atomic F adsorbed on Al/Cu-terminated θ-CuAl2(101) by RPBE//rev-vdW-DF2 (remark: the same calculation in rev-vdW-DF2 missed its lab check on binding energies) -> harmonic ΔG_ads at 200 °C, 10 Pa -4.05 eV, harmonic ΔG_ads at 300 °C, 10 Pa -3.86 eV, harmonic ΔG_ads at 400 °C, 10 Pa -3.66 eV
F diffusion into the Si-terminated hexagonal MoSi₂(10-11) surface, 9.8 F/nm² adlayer (7/cell), weakest-bound atom, subsurface ≤ 2.15 Å deep → 2.15–4.3 Å deep, most stable site of each range, rest on the surface by rev-vdW-DF2 (remark: not checked against measurements; a whole plane shifted sideways, so it may depend on the slab's size) -> overall barrier height excluding zero-point energy 1.08 eV, zero-point energy (ZPE) contribution to the activation barrier -0.02 eV, kinetic prefactor (300 °C) 6.2e+12 s⁻¹